We ran r2SCAN meta-GGA on an O atom (neighbours Ga at 1.89 Å (which has 4 O), In at 2.06 Å (5 O), In at 2.07 Å (5 O); 2.47 Å from the defect) at interstitial H (charge -1; as H on metal; nearest metals Ga at 1.8 Å, Zn at 1.8 Å, Zn at 2.0 Å, Ga at 2.7 Å and In at 3.5 Å) in amorphous InGaZnO4 (cooled at 270 K/ps) (remark: not checked against measurements; a learned potential made the glass; usually not the lowest form at this charge; without the cell's charged background, about 0.2 eV higher per unit of positive charge; with the core hole its sign may differ) and found that its O 1s binding energy shift without final-state effects, relative to the O average in the defect-free film is -0.14 eV and its initial-state ΔBE(O 1s) vs. the same atom without the defect is -0.77 eV.